Calculated properties

r2SCAN gives cubic Ti4ON3 (space group Pm-3m, No. 221) a phonon energy at 50% accumulation of the 77 K electrical resistivity of 18 meV.
PBEsol+SOC gives tetragonal LaOsSi3 (space group I4mm, No. 107) a phonon energy at 50% accumulation of the 77 K electrical resistivity of 15 meV.